First-principles data

clean (110) surface of tungsten, reaction HfCpCl3 → Hf(C5H5)Cl2* + Cl* (HfCpCl3 = trichloro(cyclopentadienyl)hafnium), 1.13 nm² slab cell, gas phase at 10 Pa by transition-state theory on r²SCAN+rVV10 (remark: this method missed its lab check on sticking probabilities; an upper limit; no saddle was found; the adsorbed molecule has a nearly broken bond) → log10 of the net rate per site in s⁻¹, ignoring competing reactions (150 °C) 4.1, log10 of the net rate per site in s⁻¹, ignoring competing reactions (250 °C) 4.1, log10 of the net rate per site in s⁻¹, ignoring competing reactions (350 °C) 4.1, log10 of the net rate per site in s⁻¹, ignoring competing reactions (450 °C) 4.0
vacuum-separated HfO₂ (011) slab containing 8 cation planes and constructed from the non-centrosymmetric orthorhombic structure (space group Pca2_1), polar axis along c, 3 HF adsorbed on each surface per 37 Å² cell by r²SCAN+rVV10 (remark: not checked against measurements; includes the effect of the field from its faces' net charge) → excess stress per face along the cell's 5.22 Å edge (positive if tensile) -1.37 N/m, excess stress per face perpendicular to the cell's 5.22 Å edge (positive if tensile) -2.63 N/m, magnitude of the shear excess stress per face along the cell's 5.22 Å edge 0.42 N/m
a-SiBCN containing 8 at.% H (Si₂₈B₂₄N₅₄C₈H₁₀ cell), reaction Si-N + H2 → Si-H + H-N of one molecule with one Si-N bond, at one 1.9 Å bond picked for a low product, with the attacked Si bonded to 3 N and 1 C, and the leaving N to 1 B and 2 Si at angles of 103° and 154° to the bond by r²SCAN+rVV10 (remark: barely checked against measurements; the glass is a bond-switching model; other bonds change too; this glass's gap and easiest reactions may be those of defects; probably about 0.2 eV too low, to judge by coupled cluster on molecules) → transition-state energy (relative to the free gas and the empty glass) 1.63 eV, activation barrier (from the molecule's lowest state beside the bond) 0.08 eV
β-Si₃N₄(0001) substrate with 6.0 OH sites/nm² and 6.0 NH sites/nm², ordered monolayer of the silanetriol C12H12O3Si (O-H* + R-Si(OH)3 → O-Si(OH)2R* + H2O, R = biphenyl-4-yl), 2 molecules per square nanometre, with 1 in the computational cell by optB88-vdW on rev-vdW-DF2 geometries (remark: not checked against measurements; the silanes aren't cross-linked) → reaction energy per molecule (from the uncoated surface and the gas, negative if favourable) -1.62 eV
gaseous Nb(NEt2)⁺, quartet, rearranged, cation of: (diethylamido)niobium by ωB97X-D3(BJ) → zero-point energy 3.760 eV
diffusion of the Ge interstitial or interstitialcy in bulk diamond-cubic Si, charge state 0 by DD-PBE0 (remark: not checked against measurements) → migration barrier 0.55 eV
H interstitial in amorphous Ga-Zn-O (Ga:Zn = 2:1), charge state +1, OH group bound to Ga (1.88 Å) and Zn (1.90 Å) through O, H···O distance to the next O 1.62 Å by r2SCAN (remark: a learned potential made the glass; this method's wavenumbers just missed their lab check) → harmonic O-H stretch wavenumber 3179 cm-1, O-H bond length 0.989 Å, Bader charge of H 0.64 e
the reaction Ti(CH3CH(CH2)CH3)F3* → Ti(CH3C(CH2)CH3)F3* + H* on Al-terminated Al3Ti(110) by harmonic transition-state theory on rev-vdW-DF2 (remark: this method missed its lab check on barriers; the barrier may be too low, as DFT didn't follow the whole path) → log10 of the forward rate constant in s⁻¹ (200 °C) 8.3, log10 of the forward rate constant in s⁻¹ (300 °C) 9.1, log10 of the forward rate constant in s⁻¹ (400 °C) 9.7, log10 of the backward rate constant in s⁻¹ (300 °C, per site at unit coverages) 12.7
H-elimination step cyclo[CCH₂CH₂CHCHCH₂CH₂CH]* → cyclo[CCCH₂CH₂CHCHCH₂CH₂]* + H* on an Ru(0001) slab by rev-vdW-DF2 (remark: this method missed its lab check) → activation barrier from the adsorbed reactant 0.07 eV
SiC (P6₃mc, No. 186), substitutional B on the C site at the C-core 90° Shockley partial in the basal plane, 4H polytype, Burgers vector 1/3⟨1-100⟩, line along ⟨11-20⟩, glide plane (0001), core structure: glide set, with the single-period reconstruction, one defect per 12.3 Å of line by r2SCAN → distance from B to its nearest atom (at the core, charge -1) 1.75 Å, Löwdin charge of B (at the core, charge -1) -0.79 e, distance of its best site from the core's centre (charge -1) 0.7 Å, excess Voronoi volume of its best site in the clean core (charge -1) -7.6 %
gas-phase reaction Ta(vinyl)Cl4 → TaHCl4 + C2H2 by transition-state theory on r²SCAN-D4//PBE0-D3(BJ) (remark: not checked against measurements; the saddle lies below the separated products) → log10 of the high-pressure rate constant in s⁻¹ (200 °C) -6.6, log10 of the high-pressure rate constant in s⁻¹ (300 °C) -3.1, log10 of the high-pressure rate constant in s⁻¹ (400 °C) -0.6
Si vacancy near the pseudomorphic Si₀.₇₅Ge₀.₂₅/Si(001) interface, depth 0.7 Å in Si (interface 1), site coordinated by 4 Si by r2SCAN (remark: one site in one model; a nearby site is lower; a lower state of another sort isn't counted; the same calculation in HSE06 missed its lab check) → transition level above valence band of Si0.75Ge0.25 (0/-1) 0.26 eV, transition level above valence band of Si0.75Ge0.25 (-1/-2) 0.32 eV
bilayer van der Waals heterostructure of ZrSe₂ on GaSe in the antiparallel AbbA AcB configuration, registry given bottom first, anions in caps, strained to a shared lattice constant a by LDA (remark: not checked against measurements) → energy relative to AbbA BaC stacking 50.61 meV per unit cell, interlayer spacing between the facing atomic planes 3.608 Å, electrostatic potential step (vacuum above minus below) -226.8 mV
Al in place of an interfacial Sc atom in the Al₃Sc(111)/Ti(0001) coincidence cell, one antisite atom per 0.87 nm², matched at 1:4 surface cells, rotated by 0°, Ti strained by -1.6% and -1.6% by r2SCAN (remark: not checked against measurements; an idealized interface, with no sites tried inside the Ti; the conductor would break within itself first) → free-surface segregation energy from a substitutional site in bulk Al3Sc (negative if bound) (antisite atom on the Ti fracture surface) -0.12 eV
gas-phase protolysis CoCp(CO)2 + CH3OH → Co(CH3O)(CO)2 + CpH by ωB97M-V//ωB97X-D3(BJ) (remark: this method missed its lab check on transition metals' reaction enthalpies) → reaction enthalpy at 298 K 132.6 kJ/mol, Gibbs energy of reaction at 100 °C and 1 bar 110.8 kJ/mol, Gibbs energy of reaction at 200 °C and 1 bar 105.6 kJ/mol, Gibbs energy of reaction at 300 °C and 1 bar 100.5 kJ/mol, Gibbs energy of reaction at 400 °C and 1 bar 95.5 kJ/mol
Pd(111) slab with a single Ru-for-Pd substitution at 2.3 Å depth by RPBE on rescaled rev-vdW-DF2 geometries (remark: the same calculation in rev-vdW-DF2 missed its lab check on pure metals; magnetic, but relaxed without spin) → substitution energy (Ru taken from solid Ru, Pd returned to solid Pd) 0.50 eV, segregation energy (from the like site 4.5 Å deep, negative if this site is favored) -0.05 eV
amorphous In-Ga-Zn oxide (In:Ga:Zn = 5:1:3), In atom (with a share of the trapped electrons; neighbours O at 2.15, 2.18, 2.18 and 2.23 Å; nearest metal Ga at 2.99 Å; 2.12 Å from the defect) at an O vacancy (charge 0; the missing O was bonded to 2 In, 1 Ga and 1 Zn; nearest metals Ga at 1.8 Å, In at 2.1 Å, In at 2.1 Å, Zn at 2.5 Å and Ga at 3.5 Å) by HSE06 on r²SCAN geometries (remark: such values missed their lab check, which had only other elements; a learned potential made the glass) → quadrupole coupling C_Q of ¹¹⁵In 250 MHz, field-gradient asymmetry η 0.36
a C dangling bond (backed by three Si) near the interface of SiO2 on the polar faces of 4H-SiC (model 3), 0.8 Å into the 4H-SiC from interface 2, the C face, (000-1), of 4H-SiC against SiO2, total charge 0, reaction: C• + H2 → C-H + H by r²SCAN + transition-state theory with a kT/h prefactor (remark: one path at one site in one model; the same calculation in HSE06 missed its lab check) → log10 of the zero-point-corrected forward rate per second (at 125 °C) 6.4, log10 of the zero-point-corrected forward rate per second (at 400 °C) 9.3, log10 of the zero-point-corrected reverse rate per second (at 125 °C) 7.8, log10 of the zero-point-corrected reverse rate per second (at 400 °C) 10.1
amorphous phase of In-Ga-Zn-O with 5:1:6 cation stoichiometry, O atom (bonded to 1 In and 3 Zn at 1.92 to 2.14 Å), quenched sample no. 2, free of defects by r2SCAN (remark: such values missed their lab check; a learned potential made the glass) → quadrupole coupling C_Q of ¹⁷O -3.25 MHz, field-gradient asymmetry η 0.60
Y/Ta co-doped tetragonal HfO₂ (P42/nmc) with 12.5% Y and 12.5% Ta on the cation sites, fully relaxed Hf₂₄Y₄Ta₄O₆₄ supercell, one special quasi-random structure by r²SCAN+rVV10 → effective coordination number of O 3.2, mean bond length of O 2.129 Å
Ni₃Si (Pm-3m, No. 221) by r²SCAN+rVV10 on rescaled r²SCAN geometries → formation energy -0.46 eV per atom [measured: formation enthalpy -149.1 kJ/mol (298 K)]
free pair of neutral copper and iridium atoms, most stable electronic state found within the spin-unrestricted approach by scalar-relativistic r²SCAN → expectation value of S² (0.35 Å apart) 0.00, expectation value of S² (0.4 Å apart) 0.00, expectation value of S² (0.45 Å apart) 0.00, expectation value of S² (0.5 Å apart) 0.00, expectation value of S² (0.6 Å apart) 0.00, expectation value of S² (0.7 Å apart) 0.00
perovskite-phase LaScO₃, (001)-oriented film under +1% biaxial strain, space group P21/m, pseudocubic setting with a ≤ b by PBEsol (remark: not checked against measurements) → lattice constant a 4.067 Å, lattice constant b 4.067 Å, lattice constant c 3.999 Å, volume per formula unit 66.14 Å³, mean bond angle at the anions that join octahedra 147.8 degrees, largest deviation of a cell angle from 90° 1.3 degrees
(Mg, W)-codoped w-GaN with Mg on 25% and W on 8.33% of cation sites, zero stress, one Ga₃₂Mg₁₂W₄N₄₈ special quasirandom structure (SQS), single-domain by r²SCAN+rVV10 (remark: not checked against measurements) → elastic constant C11 275 GPa, elastic constant C12 114 GPa, elastic constant C13 93 GPa, elastic constant C33 275 GPa, elastic constant C44 75 GPa
aqueous cleavage of the P-O bond of PO(OH)2-OSi(OH)3 (a cluster model of phosphosilicate glass) by water (helped by H3PO4), 3 additional explicit H₂O, etchant at 1 mol L⁻¹, associative reaction path by ωB97M-V/SMD//B3LYP-D4 (remark: this method missed its lab check) → electronic energy of the reactant complex relative to the separated reactants -81.0 kJ/mol, electronic energy of the first transition state relative to the separated reactants (P-O forms and 2 H transfers) 24.0 kJ/mol, electronic energy of the intermediate relative to the separated reactants (adduct) -0.8 kJ/mol, electronic energy of the second transition state relative to the separated reactants (P-O breaks and 2 H transfers) 20.1 kJ/mol, electronic energy of the product complex relative to the separated reactants -80.4 kJ/mol
amorphous Ta2O5 with 4.7 OH per nm², carrying the product of O-H* + Ru(dmbd)(CO)3 → O-Ru(CO)3(dmbd·H)*, H2 adsorbed, 1.27 nm² cell by transition-state theory on HSE06-D3(BJ)//r²SCAN+rVV10 (remark: not checked against measurements; one patch of a glass that a learned potential made; the precursor's own reaction is doubtful; the slab has a lower form) → Arrhenius activation energy of molecular desorption (250 °C) 0.05 eV, log10 of the rate constant of molecular desorption in s⁻¹ (150 °C) 12.1, log10 of the rate constant of molecular desorption in s⁻¹ (250 °C) 12.2, log10 of the rate constant of molecular desorption in s⁻¹ (350 °C) 12.2, log10 of the rate constant of molecular desorption in s⁻¹ (450 °C) 12.3
reaction CoCp2* → Co(Cp)* + (Cp)* on Co(0001) by rev-vdW-DF2 (remark: it probably has a faster way to split; the saddle is mainly another motion than the bond's breaking) → Co-C distance in the transition state (breaking bond) 2.00 Å, magnitude of the transition state's imaginary frequency (rigid slab) 62 cm-1, net Bader charge on the adsorbate in the transition state -0.39 e, zero-point correction to the forward barrier -0.18 eV
amorphous In₂O₃ containing an H_i defect by HISS (remark: a learned potential made the glass; not checked against measurements) → standard deviation over sites of the lowest single-hop barrier (charge +1, the proton moves to another O) 0.20 eV
polar orthorhombic (Pca21) HfO₂ with Ti on 6.25% of the cation sites, (111) epitaxial film, biaxial strain of -3%, alloy modelled by one Hf₃₀Ti₂O₆₄ SQS, spatially uniform switching by oxygen transit through the metal planes, via Pbcm by HSE06 on r²SCAN+rVV10 geometries (remark: not checked against measurements) → switching barrier 141.6 meV per formula unit
amorphous InGaZnO4 of low density (5.24 g/cm³), Zn atom (bonded to 4 O at 1.89 to 2.31 Å), defect-free, quenched sample 8 by LAK on r²SCAN geometries (remark: such values missed their lab check; a learned potential made the glass; the sign means little, as η is near 1) → quadrupole coupling C_Q of ⁶⁷Zn 35.8 MHz
(Hf_WV_Se) pair in suspended monolayer 2H-WSe₂ by rev-vdW-DF2 (remark: such values missed their lab check) → transition level above valence band (-1/-2) 1.36 eV, transition level below conduction band (-1/-2) 0.24 eV, transition level relative to the vacuum level (-1/-2) -3.96 eV
amorphous Al2O3 between W(110) electrodes with 6.2 more O per nm², W atom (bonded to 2 O at 2.15 to 2.18 Å and 9 W at 2.63 to 3.14 Å; in the electrode's outer plane) in a stack by r2SCAN (remark: one small model of the interface; the stack has a lower, rebuilt form) → Bader charge of W (ground state) 0.56 e